Q: What does vdW-DF-C09 give for InSbTe3 (Cmm2)?
A: The density of states within about 0.4 eV of the Fermi energy is 0.359 states/eV per atom.

Q: What does MACE-MPA-0 (machine-learned potential) give for TiZr7 (Immm)?
A: The bulk modulus K is 91 GPa.

Task: estimate the OFR2 result for ScAuSn (P-62m).
Answer: formation energy from the elements -0.64 eV atom⁻¹

Q: What does r2SCAN meta-GGA give for Ir5Al6 (Immm)?
A: The atomic volume is 14.3 Å3/atom.

Task: estimate the HSE06 hybrid DFT result for CoIn2 (Fm-3m).
Answer: computed bandgap 0.00 eV

Q: What does r2SCAN meta-GGA give for Pd2S (P63/mmc)?
A: The density of states within about 0.2 eV of the Fermi energy is 0.555 states/eV per atom.

Task: estimate the DFT (PBEsol) result for SrSnCuSe3 (P21/m).
Answer: formation energy from the elements -0.84 eV atom⁻¹

Q: What does r2SCAN+D3(BJ) give for TiWV2C4 (C2/m)?
A: The density of states within about 0.2 eV of the Fermi energy is 0.424 states/eV per atom.